With r2SCAN, we obtain for orthorhombic La2Mg4RuCu (Amm2, #38) a D(EF) of 0.72 per eV per atom.
With r2SCAN, we obtain for hexagonal SrRh2Ga3 (P6/mmm, #191) a D(EF) of 0.51 per eV per atom.